First-principles data

[RPBE] C solute at the Σ11 (332)/[1-10] symmetrical tilt grain boundary of bcc Mo, one solute per 0.93 nm² of boundary area (remark: the same calculation in r2SCAN missed its lab check): minimum segregation energy over all sites, relative to an interstitial site in bulk Mo (negative if bound) = -1.98 eV